With DD-PBE0 on HSE06 geometries, we obtain for a Nb–Si defect pair ($\mathrm{Nb_{Zr}}$–$\mathrm{Si_{Zr}}$) in monoclinic ZrO$_2$ (charge 0, spin 1/2, about C1 symmetry, nucleus: Zr with 7 O at 2.03 to 2.31 Å, 3.94 Å from the atom with the most spin) (remark: hardly checked against measurements for such a metal; the isotropic part lacks core polarization) an axial hyperfine parameter b of ⁹¹Zr (defined by A∥ = a + 2b) of -0.59 MHz.